formula	case	theory	remark	result
α-cristobalite SiO2(101) with 4.9 single silanols per nm²	etch step (*NH)2(*O)SiF + HF(g) + NH3(g) → (*NH)(*O)SiF2···*NH2 + NH3(g) (HF adding across the Si-N back bond, with NH3 as the proton's relay; NH in place of two of the site's O neighbours), 1.63 nm² cell	r²SCAN+rVV10	the saddle covers only a later part of the step	ZPE(TS) − ZPE(adsorbed state) -0.03 eV; difference in zero-point vibrational energy between the transition state and the separated reactants 0.17 eV
otherwise clean Ge(001)-2×1	reaction BCl* → B* + Cl* (decomposition of an adsorbed fragment; the group's Cl moves to a surface Ge atom that is two bonds from its site) bridging the two atoms of one dimer (Ge and Ge), 2.56 nm² cell	r²SCAN+rVV10	-	ZPE correction to Ea -0.04 eV; zero-point vibrational energy (ZPVE) correction to the reaction energy -0.02 eV